compound & symmetry & functional & remark & energy of mixing from In2Se5 and In2S5 in the C2/m structure [meV/atom] \\
\hline
In$_{2}$SeS$_{4}$ & C2/m & r²SCAN+D4 & doubtful: it includes the strain energy of another functional's geometry & -63.86 \\